La3ScCo4Ge2Si2 (I4mm) by PBEsol (remark: doubtful: it relaxed to a cell whose proportions differ from the given one's by over 8%) -> bulk modulus 70 GPa
BeCdSe2 (Pna21, #33) by PBEsol -> bulk modulus 64 GPa